(010) Sc6GeSe2S3 surface (C2/m), d_slab = 11.2 Å / HSE06 / WF 2.96 eV
V5S8 (C2/m), Mo substituting for V (site 2 of 3), 1 in 10 / r2SCAN (remark: doubtful: the cells may be in different spin or electronic states, so their differences needn't come from the stated change) / cell spin magnetic moment 13 μ_B
ScIrGa (P-62m) / PET-OMat-S (machine-learned potential) / bulk modulus 130 GPa
(110) NiZnAl4 surface (I4_1/amd), d_slab = 10.2 Å / r2SCAN / WF 4.53 eV
scandium monogermanide (ScGe) (I4_1/amd) / r2SCAN+SOC / DOS within ~0.2 eV of EF 0.675 states/eV per atom
Na2CaMgBr6 (R3) / HSE06 / theoretical Eg 5.41 eV
CoAl3 (P4_2/mnm), neutral aluminum vacancy defect (2-fold site), 32 atoms per supercell / r2SCAN / average outward breathing displacement of the defect's nearest neighbours 0.140 Å / max. displacement of host atoms 0.214 Å
Hf4SnS10 (C2/m), atomically thin sheet, 1L / HSE06+D3 / EA 5.21 eV